[PET-OMat-S (machine-learned potential)] Ga2InSb3 (Cm), neutral gallium vacancy defect (Vac_Ga), 30-atom supercell, referenced to the pure elements: defect formation energy = 1.88 eV
[GGA-PBEsol] TiHf3S4Se4 (P3m1), neutral selenium vacancy defect (Vac_Se) (site 1 of 4), 48-atom supercell, referenced to the pure elements (remark: doubtful: it includes the strain energy of another functional's geometry): defect formation energy = 3.40 eV